Simulation summary

Compound	Symmetry	System	Method	Remark	Result
cubic rubidium zinc fluoride	-	+2% biaxial strain in the (110) plane, other dimensions held	PBE+D3	doubtful	orientationally averaged effective hole mass (harmonic average) 1.232 m_0
Zn₃CdTe₄	Cm, monoclinic	-2.25% biaxial strain in the (001) plane, other dimensions held	RPBE	-	orientationally averaged effective hole mass (harmonic average) 0.199 m_0; energy relative to the unstrained structure 9.575 meV atom⁻¹; average in-plane stress (tensile positive) -2.130 GPa
titanium orthosilicate	C2/m, monoclinic	-	r2SCAN meta-GGA	-	orientationally averaged effective hole mass (harmonic average) 1.927 m_0
In₃AlAs₄	P4̄3m, cubic	-	r2SCAN meta-GGA	-	orientationally averaged effective hole mass (harmonic average) 0.089 m_0
MgB₂ZrO₆	R3̄, rhombohedral	-	DFT-LDA	-	orientationally averaged effective hole mass (harmonic average) 1.970 m_0
potassium tetrafluoroscandate	I4̄m2, tetragonal	-	DFT (PBE)	-	orientationally averaged effective hole mass (harmonic average) 3.801 m_0
CrKAs₂S₇	C2, monoclinic	-	DFT (PBEsol)	doubtful	orientationally averaged effective hole mass (harmonic average) 3.415 m_0
Zn₂MgO₃	Cmc2₁, orthorhombic	+3% biaxial strain in the (001) plane, other dimensions held	PBE+D3(BJ)	-	orientationally averaged effective hole mass (harmonic average) 0.754 m_0
hafnium titanate	P2₁2₁2, orthorhombic	-	r2SCAN meta-GGA	-	orientationally averaged effective hole mass (harmonic average) 1.656 m_0
HgZnS₂	P4̄m2, tetragonal	-	PBEsol+D3(BJ)	-	orientationally averaged effective hole mass (harmonic average) 0.181 m_0
AgTaO3	Pm-3m	on the lattice of KTaO3	DFT-LDA	-	orientationally averaged effective hole mass (harmonic average) 1.647 m_0
GeSi₃O₈	Cmmm, orthorhombic	-0.8% biaxial strain in the (001) plane	DFT-LDA	-	orientationally averaged effective hole mass (harmonic average) 1.181 m_0; energy relative to the unstrained structure 1.759 meV atom⁻¹; average in-plane stress (tensile positive) -4.377 GPa
TiZrHfPb₃O₉	P3m1, trigonal	+1% biaxial strain in the (0001) plane	DFT (PBEsol)	-	orientationally averaged effective hole mass (harmonic average) 0.689 m_0; energy relative to the unstrained structure 2.197 meV atom⁻¹; average in-plane stress (tensile positive) 2.829 GPa
Au₂In₂O₃S₃	C2, monoclinic	-	r2SCAN meta-GGA	-	orientationally averaged effective hole mass (harmonic average) 0.844 m_0
AlGaInP₃	Imm2, orthorhombic	+1% biaxial strain in the (001) plane	DFT (PBEsol)	-	orientationally averaged effective hole mass (harmonic average) 0.230 m_0; energy relative to the unstrained structure 1.477 meV atom⁻¹; average in-plane stress (tensile positive) 1.119 GPa
MoWS₂Se₂	P6̄m2, hexagonal	-	rev-vdW-DF2	doubtful	orientationally averaged effective hole mass (harmonic average) 0.807 m_0
HgCd₅S₆	Cm, monoclinic	-	PBE+D3	-	orientationally averaged effective hole mass (harmonic average) 0.240 m_0
Zr₂CaBaO₆	Cmcm, orthorhombic	-	DFT (PBE)	-	orientationally averaged effective hole mass (harmonic average) 2.365 m_0
BSbO₄	I4̄, tetragonal	-	WC	doubtful	orientationally averaged effective hole mass (harmonic average) 2.974 m_0
Zn2HfGeO6	R3	-	mBJ	-	orientationally averaged effective hole mass (harmonic average) 3.550 m_0
β-lutetium borate	-	+2% biaxial strain in the (0001) plane	DFT (PBEsol)	-	orientationally averaged effective hole mass (harmonic average) 1.290 m_0; energy relative to the unstrained structure 7.362 meV atom⁻¹; average in-plane stress (tensile positive) 5.448 GPa
Ge₃Si₃N₈	C2, monoclinic	-	RPBE+D3	doubtful	orientationally averaged effective hole mass (harmonic average) 1.408 m_0
In2Ga3AlN6	Cm	+1.5% biaxial strain in the (001) plane	DFT (PBEsol)	-	orientationally averaged effective hole mass (harmonic average) 0.335 m_0; energy relative to the unstrained structure 4.870 meV atom⁻¹; average in-plane stress (tensile positive) 4.190 GPa
HfMg₄SiO₈	F4̄3m, cubic	-	DFT-LDA	-	orientationally averaged effective hole mass (harmonic average) 2.469 m_0; G_VRH 77.77 GPa; polycrystalline Young's modulus (Hill) 202.0 GPa; c11 259.4 GPa; c12 121.0 GPa